Simulation summary

| Formula | Symmetry | System | Method | Remark | Result |
|---|---|---|---|---|---|
| InGaZnO₄ (amorphous, low density, 4.75 g/cm³) | - | O atom (bonded to 1 In, 1 Ga and 1 Zn; 2.38 Å from the defect) at an O vacancy holding one H (charge +1; as H on metal; the missing O was bonded to 1 In, 1 Ga and 2 Zn; nearest metals Zn at 1.7 Å, Zn at 1.9 Å, Ga at 2.2 Å, In at 2.5 Å and Zn at 3.1 Å) | r²SCAN | such values missed their lab check; a learned potential made the glass | oxygen-17 quadrupolar coupling C_Q 4.38 MHz; asymmetry parameter η of the electric field gradient tensor 0.24 |
| α-quartz silicon dioxide | P3₂21 | Ge-S pair (Ge_{Si}–S_{O}), charge 0, atom: O with 1 Si at 1.62 Å and 1 Ge at 1.74 Å, 1.7 Å from the defect | r²SCAN | - | QTAIM atomic charge of O in the ground state -1.45 e; change in O Bader charge relative to the perfect crystal 0.18 e |
| a-HfO₂ (6.7 OH/nm²) | - | tetrakis(dimethylamido)hafnium adsorbed on a full inhibitor layer of pivalic acid (bound by tBuCOOH + OH* → C5H9O2* + H2O; 3.3 per nm²), 1.19 nm² cell, gas at 10 Pa | transition-state theory on rev-vdW-DF2//r2SCAN+rVV10 | not checked against measurements; one patch of a glass that a learned potential made; with estimated vibrations | base-10 logarithm of the equilibrium fractional coverage of the intact adsorbate at 250 °C, without reactions -10.8 |
| Si (silicon) | - | Al-C pair (Al_{Si}–C_{Si}), charge -1, atom: Al with 1 C at 2.09 Å and 3 Si at 2.47 Å, part of the defect | r2SCAN ΔSCF | such values missed their lab check, which had only other elements; one k-point can split like atoms by about 0.3 eV | Al 2p BE shift referenced to the aluminum-on-silicon defect with charge -1 0.74 eV; initial-state term of ΔE_B(Al 2p) (reference: Al on the Si site, defect charge -1) 0.66 eV; core-hole screening contribution to the Al 2p binding-energy shift with respect to substitutional Al_Si with charge -1 0.08 eV |